Computed values

We ran r2SCAN shifted to the HSE06 gap on Rb$_{3}$Au$_{2}$I (space group I4/mmm, no. 139) and found that its photon energy at which the direct absorption coefficient reaches 1 μm⁻¹ is 3.27 eV, its calculated absorption onset relative to the band gap is 0.06 eV, its photon energy at which the direct absorption coefficient reaches 10 μm⁻¹ is 3.31 eV, its 589 nm absorption coefficient due to k-conserving transitions is 0.00 per μm and its η$_{max}$ of an ideal 0.5 μm thick solar cell (direct transitions only) is 2.4 %.
We ran r2SCAN+rVV10 shifted to the HSE06 gap on KTlPaCl6 (space group P-31c) and found that its photon energy at which the direct absorption coefficient reaches 1 μm⁻¹ is 4.74 eV, its calculated absorption onset relative to the band gap is 1.35 eV, its photon energy at which the direct absorption coefficient reaches 10 μm⁻¹ is 6.14 eV, its 589 nm absorption coefficient due to k-conserving transitions is 0.00 per μm and its η$_{max}$ of an ideal 0.5 μm thick solar cell (direct transitions only) is 0.2 %.
We ran r2SCAN shifted to the HSE06 gap on BaCu(CO3)F2 (space group P63/m) and found that its photon energy at which the direct absorption coefficient reaches 1 μm⁻¹ is 3.95 eV, its calculated absorption onset relative to the band gap is 0.11 eV, its photon energy at which the direct absorption coefficient reaches 10 μm⁻¹ is 4.00 eV, its 589 nm absorption coefficient due to k-conserving transitions is 0.00 per μm and its η$_{max}$ of an ideal 0.5 μm thick solar cell (direct transitions only) is 0.0 %.
When TlPaBr$_{6}$ (space group R$\bar{3}$, no. 148) is calculated with r2SCAN+rVV10 shifted to the HSE06 gap, the photon energy at which the direct absorption coefficient reaches 1 μm⁻¹ is 3.22 eV, the calculated absorption onset relative to the band gap is 0.18 eV, the photon energy at which the direct absorption coefficient reaches 10 μm⁻¹ is 3.38 eV, the 589 nm absorption coefficient due to k-conserving transitions is 0.00 per μm and the η$_{max}$ of an ideal 0.5 μm thick solar cell (direct transitions only) is 2.7 %.